Calculated properties

crystal	system	functional	new H-As bond length in the product [Å]
GaAs (110) surface, otherwise clean	reaction SH* → S* + H* (decomposition of an adsorbed fragment; the group's H moves to a surface As atom that is bonded to its site) at two bonded surface atoms (Ga-SH and As-H), 1.35 nm² cell	r2SCAN+rVV10	1.51